First-principles data

crystal & symmetry & system & method & remark & result & lab value \\
\hline
HfPtSe2Te2 & - & Ti substituting for Hf in a sheet, 1 in 6 & LDA & doubtful & density of states within about 0.4 eV of the Fermi level 0.263 states/eV per atom & - \\
TiRhCoAl & P4mm & - & PBEsol & without LO-TO splitting & top optical phonon 400 cm⁻¹ & - \\
B2CTe & R3m & ultrathin sheet, 1L & PBEsol & doubtful & work function 3.12 eV & - \\
GeSi3 & Pmn21 & (100) facet, 5.8 Å layer with hydrogen surface passivation & LDA & - & calculated smallest direct gap 1.466 eV & - \\
ScAlN2 & R3m & (11-20) facet, 6.6 Å slab & rSCAN & doubtful: it includes the strain energy of another functional's geometry & surface energy 1.58 J/m² & - \\
InGa2N3 & Cm & (010) facet, 5.0 Å slab & PBE & - & mean distance to the nearest neighbour 1.937 Å; distance between the film's outermost nuclei 3.341 Å; shortest distance between two atoms 1.865 Å & - \\
Rb5CuSe3 & P31m & - & r2SCAN+D4 & - & calculated widest gap near the Fermi level 0.649 eV; calculated gap between filled and empty levels 0.649 eV & - \\
Ga2TeSe & P-3m1 & neutral Cu at an interstitial site, pure-element reservoirs, 32-atom supercell & PBE+D3(BJ) & doubtful & defect formation energy 1.36 eV & - \\
AuInSn & P3m1 & (11-20) facet, 5.6 Å slab & PBE & - & mean distance to the nearest neighbour 2.813 Å; distance between the film's outermost nuclei 3.909 Å; shortest distance between two atoms 2.802 Å & - \\
Al2Se2ClBr & Pmm2 & Sb substituting for Se (site 1 of 2), -1.2% biaxial strain in the (001) plane (indexed on the ordered cell), 25% Sb doping & r2SCAN+rVV10 & - & calculated gap between filled and empty levels 0.000 eV & - \\
zinc-blende InP & F-43m & (110) surface, 12.5 Å film & optB86b-vdW & doubtful: it includes the strain energy of another functional's geometry & surface energy 0.77 J/m² & surface energy 0.86 J/m² ((110) face, fracture surface energy) \\
In2AlP3 & I-4m2 & Ru substituting for In, substituted fraction x = 1/10 & PBEsol & - & lattice constant a 4.002 Å; lattice constant c 17.28 Å; mean distance from the doped site to its 4 nearest neighbours 2.264 Å; change in volume per atom -2.246 % & - \\
Al3PAs2 & P3m1 & (11-20) surface, 6.0 Å film & optB88-vdW & - & calculated smallest direct gap 0.522 eV & - \\
Ga2AlBN2P2 & Pm & - & r²SCAN & - & hole mass (harmonic mean over directions) 0.334 m_e; shear modulus (Hill average) 90.06 GPa; Young's modulus (Hill average) 222.8 GPa; energy of mixing from GaAlNP and GaBNP in the Pmn21 structure 67.34 meV/atom; Poisson's ratio (Hill average) 0.237; Vickers hardness (empirical estimate) 13.60 GPa & - \\
Ta6GaGe & Pm-3 & - & PBE & - & volume 17.4 Å³ per atom & - \\
Ga4Se3S & - & neutral Se on the Ga site (site 4 of 4) in a sheet, supercell of 32 atoms & HSE06@PBE & - & calculated widest gap near the Fermi level 1.105 eV; calculated gap between filled and empty levels 0.609 eV; net spin moment of the cell 1 μB; largest spin moment on one atom 0.148 μB & - \\
V2CoNiSi2 & P-4m2 & neutral Co self-interstitial, supercell of 24 atoms & LDA & - & largest spin moment on one atom 0.702 μB & - \\
CdZnSiO4 & I212121 & neutral Cd vacancy, 28-atom cell, from the pure elements & MACE-MPA-0 (machine-learned potential) & - & defect formation energy 4.83 eV & - \\
Al3PAsSb & P3m1 & (11-20) facet, 4.1 Å slab & LDA & - & electron affinity 3.86 eV & - \\
BiAsO4 & I41/a & (001) surface, 5.8 Å film & PBEsol & - & electron affinity 4.58 eV & - \\
Sb4SSe2Te3 & - & neutral Se vacancy defect (3-fold site) in a sheet, pure-element reservoirs, 20-atom supercell & LDA & doubtful: it includes the strain energy of another functional's geometry & defect formation energy 1.35 eV & - \\
BiSbSeTe2 & P2/m & I substituting for Te (next to 2 Bi and 1 Sb), doped with 12.5% iodine & r2SCAN+D3(BJ) & - & lattice constant a 7.508 Å; lattice constant b 4.268 Å; lattice constant c 10.45 Å; mean distance from the doped site to its 3 nearest neighbours 3.217 Å; change in volume per atom 1.745 % & - \\
CoNi2S4 & I41/amd & neutral Ni on the Co site, pure-element reservoirs, 28-atom supercell & r2SCAN+rVV10 & doubtful: it includes the strain energy of another functional's geometry & defect formation energy -0.19 eV & - \\
AlGaS3 & R3c & - & HSE06 & - & calculated band gap 2.62 eV & - \\